AcLaTl2SeS3 [Pm, no. 6] by MACE-MPA-0 (machine-learned potential) → bulk modulus 31 GPa